Calculated properties

hybrid DFT (HSE06) run on orthorhombic ordered BaMg0.5Cd1.5Ge2 (space group C222), +0.5% biaxial strain parallel to (001) finished: calculated bandgap = 0.00 eV
GW (G₀W₀@r²SCAN) run on downeyite (SeO2), [110], [001] shear strain component = +0.75% finished: calculated bandgap = 5.59 eV
hybrid DFT (HSE06) run on tetragonal Cu4TiTe4 (space group I-42m) finished: calculated bandgap = 1.57 eV
hybrid DFT (HSE06) run on In2CuO4 (space group P4/ncc), on the lattice of Bi2CuO4 finished: calculated bandgap = 1.90 eV
optB88-vdW run on RbAuF4 (space group Immm) finished: calculated bandgap = 2.29 eV
r²SCAN0 run on monoclinic K3GeSe3 (space group C2/m), (010) in-plane biaxial strain of -3.6%, no out-of-plane cell relaxation finished: calculated bandgap = 3.81 eV
DFT-PBEsol run on orthorhombic LaSbS2F2 (space group Pmn21), +1.5% biaxial strain parallel to (001) finished: calculated bandgap = 1.72 eV
hybrid DFT (HSE06) run on monoclinic ordered Hf0.5Zr1.5N2Se (space group Cm) finished: calculated bandgap = 1.20 eV
evGW0@PBEsol run on tetragonal RbI2 (space group I4/mmm) finished: calculated bandgap = 3.97 eV
hybrid DFT (HSE06) run on WMoPt4 (space group P4/mmm) finished: calculated bandgap = 0.00 eV
PBEsol+DMFT run on cubic MgHfFe4 (space group F-43m) finished: calculated bandgap = 0.00 eV
DFT-PBEsol run on trigonal Zr3CN2 (space group P-3m1), at the lattice parameters of Ti3CN2 finished: calculated bandgap = 0.00 eV